Calculated properties

formula & space group & system & theory & remark & result & experiment \\
\hline
kagome iron germanide & - & +2.4% [11$\bar{2}$0] uniaxial strain, lateral dimensions fixed & AM05 & - & net magnetic moment μ 0.63 μB per atom & unstrained FeGe (B20, P213): saturation moment per atom = 0.5 μB (bulk, field-saturated helimagnet) \\
HfTiW2C3 & Cm & - & PET-OMat-S (machine-learned potential) & - & bulk modulus K 241 GPa & - \\
InMn2Rh3 & P4/mmm & -1.6% uniaxial strain along [001] & EV93 & - & net magnetic moment μ 1.39 μB per atom & - \\
Eu$_2$H$_3$Cl & P$\bar{3}$m1, no. 164 & under biaxial strain of +2.4% in the (0001) plane, other dimensions fixed & HISS & - & net magnetic moment μ 2.33 μB per atom & - \\
SnW$_3$Se$_5$Te$_3$ & P3m1, no. 156 & - & PET-OMat-S (machine-learned potential) & doubtful: it includes the strain energy of another functional's geometry & formation energy per atom -0.08 eV per atom & - \\
Ta$_3$SBr$_7$ & Cm, no. 8 & uniaxially strained by +1.5% along [010] & r2SCAN+D3(BJ) & - & optical transition energy (median) 5.337 eV; strain energy 1.665 meV atom⁻¹; uniaxial stress σ (positive in tension) 1.450 GPa & - \\
C$_6$H$_{14}$N$_8$NiO$_2$ & P2$_1$/c, no. 14 & - & r2SCAN+rVV10 & doubtful & directional harmonic mean hole mass ⟨1/m$_h$*⟩⁻¹ 8.097 m_e & - \\
Ba$_4$SbAsBr$_2$ & I$\bar{4}$m2, no. 119 & - & LAK & - & average electron effective mass 0.39 m_e & - \\
FeNi$_3$ intermetallic & I4/mmm, no. 139 & - & DFT (LDA) & doubtful: it includes the strain energy of another functional's geometry & formation energy per atom -0.02 eV per atom & - \\
Mo5Co & Cmmm & - & MACE-MPA-0 (machine-learned potential) & - & lowest Γ-point phonon frequency excluding acoustic modes (imaginary reported as negative) 23.74 1/cm & - \\
BeZnPb2As4 & P1 & - & PET-MAD-S 1.6 (machine-learned potential) & - & volume per atom 25.1 Å^3/atom & - \\
MoZn$_7$ intermetallic & Fm$\bar{3}$m, no. 225 & - & MACE-MPA-0 (machine-learned potential) & - & volume per atom 14.8 Å^3/atom & - \\
Gd2Mn4Sn4Y & #71 & - & DFT-r2SCAN & not the ground state & computed band-gap energy 0.00 eV & - \\
scheelite-type calcium molybdate & - & - & DFT-r2SCAN & - & formation energy per atom -2.79 eV per atom & formation enthalpy = -1544.6 kJ/mol (298 K) \\
Y$_4$Te$_3$S$_4$ & C2/m, no. 12 & - & DFT-HSE06 & - & a-axis lattice constant 6.723 Å; b lattice parameter 13.83 Å; c-axis length 6.713 Å; crystallographic density D$_x$ 4.735 g/cc; mean distance to the closest neighbouring atom 2.742 Å; conventional unit cell angle β 103.1 degrees & - \\
Ge$_2$Bi$_2$Se$_5$ & - & atomically thin sheet & revTPSS & - & electron affinity (EA) 4.88 eV & - \\